Calculated properties

GB diffusion of Ni in the Σ5 (310)[001] symmetric tilt GB of fcc Cu
functional: RPBE
remark: the same calculation in r2SCAN missed its lab check
relative stability of substitutional Ni (energy above the lowest-energy Ni state there): 0.00 eV
relative energy of the substitutional Ni–vacancy pair on Cu sites, referenced to the most stable Ni state there: 0.58 eV
ΔE of the Ni interstitial or interstitialcy vs. the most stable Ni configuration there: 0.27 eV

GB diffusion of Ni in the Σ5 (210)[001] symmetric tilt GB of fcc Al
functional: RPBE
remark: the same calculation in r2SCAN missed its lab check
relative stability of substitutional Ni (energy above the lowest-energy Ni state there): 0.25 eV
relative energy of the substitutional Ni–vacancy pair on Al sites, referenced to the most stable Ni state there: 0.48 eV
ΔE of the Ni interstitial or interstitialcy vs. the most stable Ni configuration there: 0.00 eV

GB diffusion of Ni in the Σ5 (210)[001] symmetric tilt GB of fcc Ag
functional: r2SCAN
remark: this method missed its lab check
relative stability of substitutional Ni (energy above the lowest-energy Ni state there): 0.00 eV
relative energy of the substitutional Ni–vacancy pair on Ag sites, referenced to the most stable Ni state there: 0.11 eV